{"compound": "(100) silicon with a 2×1 dimer reconstruction and every dimer atom singly F-terminated", "system": "etch step (*O)(*Si)(*SiF)SiF + HF(g) → (*O)(*SiF)SiF2 + *SiH (HF breaking the Si-Si back bond; O inserted in one of its back bonds), 1.18 nm² cell", "method": "r²SCAN+rVV10", "ZPE correction to the activation energy from the adsorbed state [eV]": -0.06, "ZPE correction to the transition-state energy relative to the separated reactants [eV]": -0.01, "zero-point energy term in the adsorption energy of the pre-reaction complex [eV]": 0.05, "ZPE(product) − ZPE(separated reactants) [eV]": 0.04}
{"compound": "silanol-terminated SiO₂(101) in the α-cristobalite structure, αOH = 4.9 OH/nm² (single silanols only)", "system": "reaction O-H* + VOCl3 → O-VOCl2* + HCl (first ligand exchange), 1.63 nm² cell", "method": "r²SCAN+rVV10", "zero-point energy correction to the activation energy from the adsorbed state [eV]": -0.05, "zero-point energy correction to the transition-state energy relative to the separated reactants [eV]": -0.03, "ZPE shift of the initial-state adsorption energy (before reaction) [eV]": 0.03, "change in the reaction energy on including ZPE, for separated reactants going to separated products [eV]": -0.13}